Task: estimate the PBEsol on r2SCAN+rVV10 geometries result for a substrate-free HfO2 film 6 cation layers thick, cut parallel to the (101) plane of the tetragonal P42/nmc crystal (orientation referred to a 3.6 Å × 3.6 Å × 5.2 Å cell, uncovered faces, each 45 Å² cell containing 2 Dy in place of central-layer Hf plus 1 O vacancy) (remark: not checked against measurements; the doped film is only metastable).
Answer: solution energy (taking up bixbyite Dy2O3 and giving off monoclinic HfO2) -0.232 eV per Dy and magnitude of the change on doping in the vacuum-level step 0.37 eV